Computed values

Compound & Space group & Functional & Remark & Result \\
\hline
BiPtSe & P213 & r2SCAN+rVV10 & - & density 11.80 g/cm³; energy above competing phases -32 meV/atom; cohesive energy 4.15 eV/atom; states at Fermi level 0.465 per eV per atom \\
hexagonal Ni$_3$InSn$_2$ & P6/mmm, No. 191 & r2SCAN meta-GGA & - & root-mean-square Fermi velocity 6.32 10⁵ m/s; plasma frequency along a 3.07 eV; plasma frequency along b 3.07 eV; plasma frequency along c 6.38 eV \\
rhombohedral Tb$_7$NiI$_{12}$ & R$\bar{3}$, No. 148 & r2SCAN meta-GGA & 4f moments left out; the magnetic order is undecided & largest atomic moment 0.23 μB; magnetisation 0.00 T; lead of parallel spins over the best other order -1 meV per magnetic atom \\
antiperovskite Sr$_3$SbN & Pm$\bar{3}$m, No. 221 & r2SCAN+rVV10 & - & lattice thermal conductivity along a at 300 K by the Boltzmann equation in r2SCAN 2.78 W/(m K); lattice thermal conductivity along b at 300 K by the Boltzmann equation in r2SCAN 2.78 W/(m K); lattice thermal conductivity along c at 300 K by the Boltzmann equation in r2SCAN 2.78 W/(m K); free path beyond which half of the heat is carried at 300 K by the Boltzmann equation in r2SCAN 4.7 nm; mean lattice thermal conductivity with one isotope of each element at 300 K by the Boltzmann equation in r2SCAN 2.79 W/(m K); share of the heat-carrying phonons' scattering that is by four-phonon collisions at 300 K by the Boltzmann equation in r2SCAN 14.4 % \\